First-principles data

| compound | system | theory | remark | result |
|---|---|---|---|---|
| SiMe3(NEt2) adsorbed on hydroxylated α-Al2O3(0001), with 15.3 bridging OH per nm² | coverage 0.73 per nm², intact | r2SCAN+rVV10 | - | slab deformation energy 0.03 eV; molecular deformation energy on adsorption 0.13 eV; E$_{int}$ between the deformed adsorbate and surface -0.97 eV; nonlocal dispersion contribution to the adsorption energy -0.54 eV |
| adsorbed SiI$_4$ on unpassivated Si(100) with a p(2×2) buckled-dimer reconstruction | non-dissociative adsorption, θ = 0.85 nm⁻² | r2SCAN+rVV10 | at best metastable, as a reacted form is lower in r2SCAN+rVV10 | slab deformation energy 0.11 eV; molecular deformation energy on adsorption 0.08 eV; E$_{int}$ between the deformed adsorbate and surface -1.04 eV; nonlocal dispersion contribution to the adsorption energy -0.49 eV; ΔZPE_ads 0.00 eV; maximum harmonic frequency of the adsorbate 402 cm^-1 |